DFT results

1. substitutional gallium (Ga_Hf) near the interface in an amorphous HfO2-on-InGa3Zn2O8 stack, both layers amorphous, 5.8 Å into the amorphous HfO2 from interface 2, at a site bonded to 7 O: TASK (remark: one site in one model; one charge is only metastable; the glass itself may hold the carrier; includes a wider rearrangement of the stack; the same calculation in HSE06 missed its lab check) 0/-1 CTL referenced to the VBM of amorphous InGa3Zn2O8 -0.66 eV